At the HSE06 ΔSCF on r²SCAN+rVV10 geometries level, a C atom (in C2HF3O2; bonded to 3 F and C) of reacted CF3COOH (turned into C3H4F3O2 (with CH3 from the slab, on Si)) on α-cristobalite SiO2(101) with OSiMe3 and OH coverages of 2.4 and 2.4 nm⁻² (adsorbed at an areal density of 0.61/nm²) (remark: not checked against measurements; one of several forms of this termination; other products may be lower) shows a ΔE_B(C 1s) relative to C coordinated by 3 F and one C in CF3COOH gas of -2.04 eV.

According to PBEsol on r²SCAN+rVV10 geometries, a Pca2_1 ZrO2 (110) slab in vacuum (8 cation layers) (polar c axis, 3 O replaced with F (2 F per O) on each face of a 37 Å² surface cell) (remark: not checked against measurements; it may have no barrier to the lower form; only metastable) has a surface formation energy (mean of both faces, relative to the crystal and free HF and H2O at 0 K) of -0.77 J m-2, a ΔE vs. bulk m-phase (P21/c) and free HF and H2O at 0 K of -170.7 meV per cation, a formation energy of the F-substituted slab from the clean slab and HF with loss of H2O, per O replaced by 2 F (negative if favourable) of -1.775 eV and an absolute difference in E_vac between the top and bottom surfaces of 0.12 eV.

At the PBE0-D3(BJ)//ωB97X-D3(BJ) level, gaseous B(OH2) (name: aquaboron) (remark: not checked against measurements) shows a VDE of the anionic complex of weakly interacting fragments of 2.56 eV.

At the HSE06 (relaxed in HSE06) level, interstitial H in amorphous InGaZnO4 of low density (5.53 g/cm³) (168-atom sample no. 7) (remark: a learned potential made the glass; the activation energy is too high, to judge by measurements) shows a long-range migration enthalpy E_m from the ground-state site, q = +1 of 1.28 eV.

At the DFT-r2SCAN level, Pt segregated to the coincidence interface between Mo(001) and TiN(001) (optimal segregation site, A = 0.79 nm² per solute, coincidence lattice of 8:9 surface meshes, azimuthal rotation 45°, TiN strained by -0.7% and -0.7%) (remark: an idealized interface, with no sites tried inside the TiN) shows a minimum Pt-Ti distance from the solute of 2.50 Å, a minimum Pt-Mo distance from the solute of 2.69 Å, a minimum Pt-N distance from the solute of 3.38 Å, a Bader charge of the Pt solute of -1.48 e and a Voronoi atomic volume of segregated Pt of 15.7 Å^3.

At the LC-ωPBE-D3(BJ)/SMD//B3LYP-D4 with no outer waters level, the reaction of [SiO2(OH)2]²⁻ with C4H6O5 in water to give [Si(C4H3O5)(OH)3]²⁻ and H2O (ligand, in any protonation state: L-malate) (remark: not checked against measurements, and ωB97M-V/SMD's mean absolute error on binding constants is 8.1 log units) shows a logarithm of the equilibrium constant (log_10 K) at 25 °C of 25.2.

At the r²SCAN+rVV10 level, monoclinic (P21/c) Hf0.5Zr0.5O2 with La on 12.5% of the cation sites and compensating vacancies on 3.12% of the O sites (clamped to the polar phase's (001) plane at 0% biaxial strain, in its own lowest orientation, one quasi-random Hf14Zr14La4O62 cell) (remark: not checked against measurements) shows a calculated energy band gap (counting any defect levels) of 4.09 eV.

According to HSE06 ΔSCF on r²SCAN geometries, oxygen in an interstitial position (O_i) in wurtzite GaN (charge 0, atom: Ga with 1 O at 1.81 Å and 3 N at 1.91 to 1.94 Å, 1.8 Å from the defect) (remark: such values missed their lab check, which had only other elements) has a change in gallium 2p binding energy from its perfect-crystal value of 0.03 eV.

At the HSE06 ΔSCF level, an O atom (bonded to 2 Si at 1.65 Å with an angle of 150°; 3.8 Å from the defect's centre; 0.2 Å into the Si0.75Ge0.25 from the interface) at interstitial H (charge +1; 3.8 Å into the Si0.75Ge0.25 from the interface) in a stack of SiO2/strained-Si0.75Ge0.25(001) (in-plane lattice constant of Si) (remark: atoms' shifts narrowly missed their lab check; one small model of the interface; the alloy is an ordered stand-in) shows an O 1s binding energy shift with respect to the same atom without the defect of 0.43 eV.

According to r²SCAN+rVV10//rev-vdW-DF2, SiH4 adsorbed on Si-terminated tetragonal MoSi2(112) (remark: the same calculation in rev-vdW-DF2 missed its lab check on binding energies) has a free energy of adsorption with harmonic vibrational contributions at 200 °C and 10 Pa of 0.69 eV, a free energy of adsorption with harmonic vibrational contributions at 300 °C and 10 Pa of 0.87 eV and a free energy of adsorption with harmonic vibrational contributions at 400 °C and 10 Pa of 1.04 eV.

At the ωB97X-D3(BJ) level, gaseous FeI⁻ (quintet, anion of: iron monoiodide) shows a r(Fe-I) of 2.624 Å.

At the detailed balance with unit sticking on r²SCAN+rVV10//rev-vdW-DF2 level, HCN adsorbed on θ-CuAl2(001) with Al termination (remark: the same calculation in rev-vdW-DF2 missed its lab check on binding energies; the surface itself rearranges) shows a lg(k_des/s⁻¹) at T = 200 °C of -0.8, a lg(k_des/s⁻¹) at T = 300 °C of 2.4 and a lg(k_des/s⁻¹) at T = 400 °C of 4.5.

According to DFT-HSE06, substitutional carbon on the nitrogen site (C_N) in beta-Si3N4 (2c Wyckoff site, 3 Si neighbors, mean distance 1.73 Å) (remark: not checked against measurements) has a 300 K emission peak width (FWHM) for capture of a CBM electron by the 0 charge state of 0.71 eV.

According to DFT-PBEsol, Nb on Hf's site in a stack of monoclinic HfO2(001) between Ti3AlC(001) electrodes (2.2 Å from the electrode surface plane at interface 1, coordinated by 6 O, 7.5×10¹³ cm⁻²) (remark: one site in one model) has a number of electrons transferred from the defect to the electrode (Bader) of -0.41 and a Bader charge of the Nb atom of 1.29 e.

According to ωB97M-V/C-PCM//B3LYP-D4, the aqueous oxidation of the Si-Si bond of Si(SiH3)(SnH3)(OH)-SiH3 (a cluster model of SiGeSn) by HO2⁻ (stepwise oxidation mechanism, 3 additional explicit waters, etchant concentration 1 mol/L) (remark: this method missed its lab check; the change with temperature is unreliable; a lower path may exist) has a log10(k_Eyring/s⁻¹) per bond at 80 °C with 1 mol/L etchant of 5.2.

According to DLPNO-CCSD(T)/CBS//B3LYP-D4 plus ωB97M-V/SMD solvation, the aqueous-phase reaction between H2O2 and Te(GeH3)(GeH2OH) forming H2O and Te(GeH3)(OGeH2OH) (pure water as a continuum only, non-dissociated solutes at 1 mol/L) (remark: checked against only a few measurements) has a ΔG_rxn at 25 °C of -244.1 kJ/mol.